Calculations on Cu substituting for Fe (site 3 of 3) in Fe7Ru (P-6m2) (1 in 21) with PBEsol (remark: doubtful: it relaxed to a cell whose proportions differ from the given one's by over 8%) yield a density of states within about 0.4 eV of the Fermi level of 1.195 states/eV per atom, a spin polarisation near the Fermi level of 4.89 %, a net spin moment of the cell of 6.279 μB and a largest spin moment on one atom of 1.338 μB.